Computed values

Compound	Case	Theory	Remark	Result
W diffusion along the coincidence interface of Mo(110) with Ti-terminated TiN(111)	matched at 14:13 surface cells, rotated by 0.8°, TiN strained by 0.2% and -2.7%	DFT-r2SCAN	this method missed its lab check; an idealized interface	segregation energy from its most stable site in bulk Mo (negative if bound) 0.00 eV
2H-WSe2 (P63/mmc) with Ge on 2.08% of the Se sites (6.7×10²⁰ cm⁻³)	bulk layered crystal, periodic array of neutral dopants, at the undoped r2SCAN+rVV10 lattice, no spin-orbit coupling	TASK on r²SCAN+rVV10 geometries	not checked against measurements; one dopant per cell can't show mixed charge states	number of free carriers per dopant in the host's bands 0.00
magnesium oxide (MgO)	nickel substituting for magnesium, charge 0, spin 1, about Oh symmetry, nucleus: Ni with 6 O at 2.11 Å, part of the defect and with the most spin	PBEsol on HSE06 geometries	not checked against measurements	quadrupole coupling eQVzz/h of ⁶¹Ni 0.00 MHz
reaction NiCp2* → Ni(cyclo[CCHCHCHCH])(Cp)* + H* on Ni/Si-terminated NiSi(111) precovered with 2.6 N(CH3)2 per nm²	1.54 nm² of surface per periodic cell	rev-vdW-DF2	-	C-H distance in the transition state (breaking bond) 1.55 Å; magnitude of the transition state's imaginary frequency (rigid slab) 876 cm-1; net Bader charge on the adsorbate in the transition state -0.83 e; zero-point correction to the forward barrier -0.20 eV
pristine molybdenum (110) substrate	C atom (bonded to H and 2 C, and to Mo of the surface; one of 2 alike) of intact adsorbed Pt(MeCp)Me3, coverage = 0.89/nm2	r²SCAN ΔSCF on r²SCAN+rVV10 geometries	not checked against measurements; partly dissociated, with a bond stretched by over 18%	core-level C 1s binding-energy shift (relative to C bonded to H, 2 C and Pt in gaseous Pt(MeCp)Me3, C-C 1.43 Å, C-Pt 2.33 Å, after adding the adsorbate-free surface's work function) -1.46 eV; initial-state part of the C 1s shift (relative to C bonded to H, 2 C and Pt in gaseous Pt(MeCp)Me3, C-C 1.43 Å, C-Pt 2.33 Å, after adding the adsorbate-free surface's work function) 0.88 eV; final-state (screening) part of the C 1s shift (relative to C bonded to H, 2 C and Pt in gaseous Pt(MeCp)Me3, C-C 1.43 Å, C-Pt 2.33 Å, after adding the adsorbate-free surface's work function) -2.34 eV
Si-Br cleavage reaction between the OH⁻ anion and halogen-etched silicon in aqueous media (cluster model: Si(SiH₃)₃-Br)	with 1 more explicit water and 1 M etchant, direct path bypassing any adduct	PBE0-D3(BJ)/SMD//B3LYP-D4	this method missed its lab check; no saddle was found, so a constrained structure stands in for it; in ωB97M-V/SMD it lies below a neighboring minimum, so is no barrier from that side; with so few waters the separated reactants lie too high, so the etchant seems too reactive	Gibbs energy of the transition state relative to the separated reactants (Si-O forms, Si-Br breaks and H transfer, 25 °C) 31.0 kJ/mol
hydroxylated α-Al2O3(0001), with 15.3 bridging OH per nm²	C atom (in a molecule with no bond to the surface; bonded to 3 H and N; one of 2 alike) of intact adsorbed 1,3-dimethylimidazol-2-ylidene, coverage 0.73 per nm²	PBEsol ΔSCF on r²SCAN+rVV10 geometries	not checked against measurements	core-level C 1s binding-energy shift (relative to C bonded to 3 H and N in gaseous IMe) -0.83 eV
OH-terminated α-cristobalite SiO₂(101) bearing 4.9 single Si–OH groups per square nanometer	N atom (in C4H13N2O3Si; bonded to 2 C and Si) of the adsorbed product of the step O-SiH(NMe2)2* + O3 → O-Si(NMe2)2(OOOH)* (earlier: SiH(NMe2)3 binds at O-H and loses NMe2 as HNMe2), coverage = 0.61/nm2	r²SCAN on r²SCAN+rVV10 geometries	the product may have lower forms	Bader charge of N (ground state) -1.60 e; Bader charge of N (with the core hole, counting its charge) -1.34 e; adsorbate's gain of Bader electrons with the core hole (which overstates the charge transfer) 0.08
loss of CH₃ from adsorbed Al(CH₃)₃, giving Al(CH₃)₂* and CH₃*, on Al-terminated Al₃Ti(110) already carrying 3.6 CH₃CH(CH₃)O per nm²	1.4 nm² of surface per periodic cell	harmonic transition-state theory on optB88-vdW//rev-vdW-DF2	the same calculation in rev-vdW-DF2 missed its lab check on clean surfaces' barriers; the saddle has no imaginary mode on a rigid slab; the layer rearranges into a higher form than its reference, and a lower one may exist	log10 of the reaction probability per collision from the gas (300 °C, if the layer doesn't block it) -7.9
amorphous ternary oxide containing gallium and zinc in a mole ratio of 5 to 1	O atom (bonded to 2 Ga and 1 Zn; 3.90 Å from the defect) at interstitial H (charge -1; as a hydroxyl; nearest metals Zn at 2.5 Å, Ga at 2.5 Å, Ga at 2.5 Å, Ga at 2.6 Å and Ga at 2.8 Å)	DFT-r2SCAN	not checked against measurements; a learned potential made the glass; metals trap two of the electrons; includes a lasting rearrangement of the glass; without the cell's charged background, about 0.2 eV higher per unit of positive charge; with the core hole its sign may differ	initial-state O 1s binding-energy shift (relative to its element's mean in the defect-free film) -0.12 eV; initial-state O 1s binding-energy shift (relative to the same atom without the defect) -0.16 eV
Si-doped GaSb (F-43m, 6.25% of Sb sites substituted, 1.1×10²¹ cm⁻³)	non-SOC calculation, ordered array of charge-neutral dopants, undoped r2SCAN+rVV10 cell parameters	HSE06 on r²SCAN geometries	not checked against measurements	shift of the valence band edge on doping (aligned at the host's cores) 0.105 eV; spectral weight kept by the valence band edge 99 %; share of the valence band edge on Si 2.6 %; shift of the conduction band edge on doping (aligned at the host's cores) 0.074 eV; spectral weight kept by the conduction band edge 99 %; share of the conduction band edge on Si 2.5 %
amorphous ternary oxide containing indium and zinc in a mole ratio of 1 to 1	In atom (neighbours O at 2.11, 2.12, 2.15 and 2.15 Å; H at 1.88 Å; nearest metal In at 3.19 Å; 1.88 Å from the defect) at interstitial H (charge -1; as H on metal; nearest metals In at 1.9 Å, In at 2.0 Å, In at 2.6 Å, In at 3.2 Å and In at 3.5 Å)	r²SCAN ΔSCF	not checked against measurements; a learned potential made the glass; usually not the lowest form at this charge; without the cell's charged background, about 0.2 eV higher per unit of positive charge	core-level In 3d binding-energy shift (relative to its element's mean in the defect-free film) -0.03 eV